[PET-OMat-S (machine-learned potential)] Zn2HgS3 (P2_1): mean atomic volume = 22 Å³/atom
[PET-OMat-S (machine-learned potential)] Mo2RuAl5 (P4/mmm), Ag substituting for Ru, 1 in 4: energy of substitution = 0.2 eV
[hybrid DFT (HSE06)] Mg2C3 (C2/m), (100) surface, 4.7 Å film: IP = 4.7 eV
[mBEEF] V4Cr5 (I4/mmm), (110) surface, 6.1 Å film (remark: doubtful: it includes the strain energy of another functional's geometry): γ_surf = 3.1 J m-2